DFT results

Sc3P2S (Immm) was studied in DFT-r2SCAN, where its elastic modulus c11 equals 197 GPa, its elastic modulus c12 equals 37.1 GPa, its elastic modulus c13 equals 75.5 GPa, its elastic modulus c22 equals 242 GPa, its elastic modulus c23 equals 36.4 GPa and its elastic modulus c33 equals 196 GPa.
Within DFT-r2SCAN, Rh2Ga2Ge (P-3m1) is found to have a Ge 4s orbital occupancy per atom of 1.3, a band center ε_4s − E_F of occupied Ge states of -9.53 eV, a Ge 4p orbital occupancy per atom of 2.5 and a band center ε_4p − E_F of occupied Ge states of -4.33 eV.
Within DFT-r2SCAN, Sc2TeSe (P-6m2) is found to have a plasma frequency ω_p of 2.77 eV, a r.m.s. Fermi speed of 3.49 ×10⁵ m/s, a bulk resistivity × electron mean free path of 23.5 ×10⁻¹⁶ Ω m², a minimum unscreened plasma frequency of 2.62 eV, a maximum plasma frequency of 3.04 eV and a resistivity–mean free path product along the best axis of 18.6 ×10⁻¹⁶ Ω m².
RhIr5B4 (C2/m) was studied in DFT-r2SCAN, where its interband ε_2 at 0.5 eV equals 73, its interband ε_2 at 0.75 eV equals 43, its interband ε_2 at 1 eV equals 31, its interband ε_2 at 1.25 eV equals 21, its interband ε_2 at 1.5 eV equals 16 and its interband ε_2 at 2 eV equals 14.
Within DFT-r2SCAN, Ba2Sn3Ge (Pmm2) is found to have a d_NN(Sn–Ge) of 2.75 Å, a d_NN(Sn–Sn) of 2.87 Å, a d_NN(Ba–Ge) of 3.65 Å and a d_NN(Ba–Sn) of 3.70 Å.
NbRh4Zn3 (P4/mmm) was studied in DFT-r2SCAN, where its shear modulus of elasticity equals 82.0 GPa, its modulus of elasticity equals 218 GPa, its Poisson's ratio ν equals 0.33, its mass density equals 10.5 g/cm3, its bulk modulus equals 210 GPa and its universal anisotropic index equals 0.56.
La6Rh3Au (P21/m) was studied in DFT-r2SCAN, where its La 5d PDOS at E_F (states/eV/La atom) equals 0.64, its La 4f PDOS at E_F (states/eV/La atom) equals 0.061, its Rh 4d PDOS at E_F (states/eV/Rh atom) equals 0.10 and its Au 5d PDOS at E_F (states/eV/Au atom) equals 0.036.
Within DFT-r2SCAN, Nb6PtSn (Pm-3) is found to have a plasma frequency ω_p of 2.90 eV, a r.m.s. Fermi speed of 2.07 ×10⁵ m/s, a bulk resistivity × electron mean free path of 14.0 ×10⁻¹⁶ Ω m² and a spin polarisation of the current of -13 %.